Computed values

Crystal & Space group & Functional & Eg^dir − Eg (DD-r2SCANH) [eV] \\
\hline
Na₅AgP₆O₁₈ & P1 & DD-r2SCANH with spin-orbit coupling & 0.10 \\